{"formula": "interstitial O in amorphous Ga2O3", "case": "at a site where it rests at charge 0 as a peroxide ion, with O bonded to Ga at 1.89 Å, Ga at 2.02 Å, and O bonded to Ga at 1.88 Å, Ga at 2.05 Å", "xc": "HSE", "remark": "a learned potential made the glass; not checked against measurements, and a related check on crystals missed; a single hole may be bound too weakly; one site in one model", "U_eff [eV]": -1.11}
{"formula": "O vacancy near the interface of Hf0.5Zr0.5O2/SiO2 on Si(001)", "case": "2.3 Å into the amorphous SiO2 from interface 3, the second interface of SiO2 with Hf0.5Zr0.5O2, at a site bonded to 2 Si", "xc": "r²SCAN", "remark": "one site in one model; includes a wider rearrangement of the stack; not converged with the cell's size; the same calculation in HSE06 missed its lab check", "effective U for charge state +1 [eV]": -1.69}
{"formula": "interstitial O in a non-crystalline In-Ga-Zn mixed oxide (In:Ga:Zn = 3:1:2 by moles of metal)", "case": "at a site where it rests at charge 0 as a peroxide ion, with O bonded to Ga at 1.95 Å, Zn at 2.38 Å, and O bonded to Zn at 1.98 Å, In at 2.40 Å, In at 2.50 Å", "xc": "DD-PBE0", "remark": "a learned potential made the glass; not checked against measurements, and a related check on crystals missed; a single hole may be bound too weakly; one site in one model; includes a lasting rearrangement of the glass", "U_eff [eV]": -0.84}
{"formula": "a Ga dangling bond (backed by two As and one O) near the interface of Al2O3 on cation-terminated In0.5Ga0.5As(001)", "case": "0.3 Å into the In0.5Ga0.5As from interface 2, the lower cation-terminated (001) face of In0.5Ga0.5As against Al2O3", "xc": "r²SCAN", "remark": "one site in one model; its depth differs with its charge; the same calculation in HSE06 failed its lab check on Si and SiC", "effective U for charge state 0 [eV]": -0.18}
{"formula": "nitrided SiO2 on Si(001)", "case": "Si dangling bond (backed by three Si, a centre of the Pb family) near the interface, 1.0 Å into the Si from interface 1", "xc": "TASK", "remark": "one site in one model; the same calculation in HSE06 failed its lab check", "effective U for charge state 0 [eV]": 1.33}
{"formula": "one N atom replacing one O atom in amorphous Ga-Zn oxide (Ga:Zn atomic ratio 2:1)", "case": "at an O site with original Ga–O bond lengths of 1.84, 1.86 and 1.87 Å", "xc": "DD-PBE0", "remark": "a learned potential made the glass; not checked against measurements, and a related check on crystals missed; a single hole may be bound too weakly; one site in one model", "U_eff [eV]": -0.08}
{"formula": "interstitial O in amorphous InGaZnO4 of low density (4.75 g/cm³)", "case": "at a site where it rests at charge 0 as a peroxide ion, with O bonded to Ga at 1.84 Å, and O bonded to Zn at 1.90 Å, In at 2.18 Å", "xc": "HSE", "remark": "a learned potential made the glass; not checked against measurements, and a related check on crystals missed; a single hole may be bound too weakly; one site in one model", "U_eff [eV]": -0.81}
{"formula": "interstitial H near the interface of pseudomorphic Al0.25Ga0.75N on GaN(0001)", "case": "2.7 Å into the GaN from interface 1, the Ga face, (0001), of GaN against Al0.25Ga0.75N, bonded to 1 N at charge +1, bonded to 3 Ga at charge -1", "xc": "HISS", "remark": "one site in one model; its depth differs with its charge; the same calculation in HSE06 missed its lab check", "effective U for charge state 0 [eV]": -1.88}